Simulation summary

Within HSE06, Cu2HgSiSeS2Te (Cm) is found to have a calculated band gap of 1.18 eV.

Within r²SCAN, an atomically thin sheet of PuI3 (plutonium(III) iodide) is found to have a formation energy of -1.63 eV/atom.

CSe2 (carbon diselenide) (P42/mnm) was studied in optB88-vdW, where its elastic constant C33 equals 9.31 GPa, its elastic constant C44 equals 3.18 GPa and its Poisson's ratio (Hill average) equals 0.364.

Within PBEsol, CdH12TeO9 (R3) is found to have a volume of 9.1 Å³/atom.

MnAuLi (I4mm) (spins 120° spiral) was studied in PBEsol, where its mean distance to the nearest neighbour equals 2.678 Å.

Within PET-OMat-S (machine-learned potential), Mg4As2N (I4/mmm) is found to have a shear modulus (Hill average) of 21.58 GPa, a Young's modulus (Hill average) of 58.78 GPa, an elastic constant C11 of 117.8 GPa, an elastic constant C12 of 42.32 GPa, an elastic constant C13 of 47.41 GPa and an elastic constant C33 of 131.4 GPa.

MnRh2Ga4 (P4/mmm) was studied in BEEF-vdW, where its volume equals 15.4 Å³/atom.

Within PBEsol, Au7Cu2In2 (Immm) (-1.5% biaxial strain in the (001) plane) is found to have a density of states within about 0.4 eV of the Fermi level of 0.306 states/eV per atom, an energy relative to the unstrained cell of 4.080 meV/atom and a mean in-plane stress, positive in tension of -2.327 GPa.

HgIn4Sb4Te (R3m) was studied in HSE06, where its calculated smallest direct gap equals 0.194 eV.

Cs2SrSnGeTe4 (Cm) was studied in mBEEF, where its hole mass (harmonic mean over directions) equals 0.530 m_e.

Within PET-OMat-S (machine-learned potential), YN2 (Fm-3m) is found to have a formation energy of 0.19 eV/atom.

Within PBEsol, MgCdS2 (P-3m1) is found to have a shear modulus (Hill average) of 28.18 GPa, a Young's modulus (Hill average) of 75.61 GPa, an elastic constant C11 of 123.0 GPa, an elastic constant C12 of 59.53 GPa and an elastic constant C13 of 47.19 GPa.

HfZrMo4O16 (C2) (+1% biaxial strain in the (001) plane) was studied in r²SCAN (remark: doubtful: two programs disagree under PBEsol), where its reflectance at 589 nm equals 17.11 % and its extinction coefficient at 193 nm equals 1.171.

Within PET-MAD-S 1.6 (machine-learned potential), C14H18Br2At2N2 (P-1) is found to have a volume of 13.8 Å³/atom.

Within r²SCAN, LaMg2Si2 (P-3m1) is found to have an elastic constant C33 of 90.29 GPa, an elastic constant C44 of 34.12 GPa, a Poisson's ratio (Hill average) of 0.286, a longitudinal speed of sound in a polycrystal of 5.487 km/s, a transverse speed of sound in a polycrystal of 3.002 km/s and an elastic Debye temperature of 342.3 K.

Y2Co5P2 (P4/mmm) (-3% biaxial strain in the (001) plane) was studied in SevenNet-0 (machine-learned potential), where its energy relative to the unstrained cell equals 6.733 meV/atom and its mean in-plane stress, positive in tension equals -3.174 GPa.

Experiment gives Al2O3 (R-3c) a Poisson's ratio of 0.22 (ceramic, sintered). Experiment gives Al2O3 (corundum, R-3c) a longitudinal speed of sound of 11.15 km/s. Experiment gives Al2O3 (phase not stated) a Debye temperature of 923 K (approximate). Experiment gives Al2O3 (α-Al2O3, R-3c) a transverse speed of sound of 6.336 km/s (300 K, adiabatic, Hill average of single-crystal constants, ultrasonic pulse). Within r²SCAN, Al2O3 (aluminium oxide) (P63/mmc) is found to have an elastic constant C33 of 422.9 GPa, an elastic constant C44 of 154.4 GPa, a Poisson's ratio (Hill average) of 0.283, a longitudinal speed of sound in a polycrystal of 10.31 km/s, a transverse speed of sound in a polycrystal of 5.666 km/s and an elastic Debye temperature of 903.5 K.

Within r²SCAN, TiZnCu (P6/mmm) is found to have a density of states within about 0.4 eV of the Fermi level of 0.518 states/eV per atom.

Within r²SCAN, Sn6Ge5Si (P3m1) (-2.4% biaxial strain in the (0001) plane) (remark: doubtful) is found to have an energy relative to the unstrained cell of 12.71 meV/atom.

TaNbRu2Cu4 (Pmm2) (+2% uniaxial strain along [001]) was studied in MVS, where its calculated band gap equals 0.00 eV.

Nb3Sb2 (R-3m) was studied in r²SCAN+D3(BJ)-ATM, where its volume equals 21.1 Å³/atom.

Cu8Sn3 (C2/m) (on the lattice of Ag8Sn3) was studied in PBEsol, where its calculated band gap equals 0.00 eV.

In3GaP2As2 (C2) was studied in PBEsol+D3(BJ) (remark: doubtful: the result may owe much to the strain of another method's geometry), where its calculated band gap equals 0.00 eV.

KTlPb2Br6 (R3) was studied in LDA, where its hole mass (harmonic mean over directions) equals 0.401 m_e.

Within PBEsol, Cs2CoSeSF (Cm) (-1% uniaxial strain along [11-20]) (remark: doubtful: it relaxed to a cell whose proportions differ from the given one's by over 8%) is found to have a volume of 22.2 Å³/atom.

Within HSE06, GeSi5C2 (Pm) (remark: doubtful: the k-mesh, or the interpolation on it, may be too coarse) is found to have a density of states within about 0.2 eV of the Fermi level of 0.140 states/eV per atom.

UPtP2 (P4/nmm) was studied in r²SCAN, where its net magnetic moment equals 0.41 μB/atom.

GeCl2Br2 (C2/c) (at 6 GPa) was studied in DD-RSH-CAM, where its calculated smallest direct gap equals 5.576 eV.

Ni9AuSn2 (P4/mmm) was studied in LDA (remark: doubtful: the smearing may have much effect on the result), where its net magnetic moment equals 0.06 μB/atom.

Co2CuAl (P4/mmm) (on the lattice of Ru2CuAl) was studied in PET-OMat-S (machine-learned potential), where its bulk modulus equals 80 GPa.

Within PET-MAD-S 1.6 (machine-learned potential), Hg4ZnSeTe4 (Cm) (on the lattice of Cd4ZnSeTe4) is found to have a shear modulus (Hill average) of 13.89 GPa, a Young's modulus (Hill average) of 37.67 GPa, a Poisson's ratio (Hill average) of 0.356, a longitudinal speed of sound in a polycrystal of 2.885 km/s, a transverse speed of sound in a polycrystal of 1.364 km/s and an elastic Debye temperature of 143.3 K.

Sr4Ir4Ga2SnGe (I4mm) was studied in r²SCAN, where its formation energy equals -0.61 eV/atom.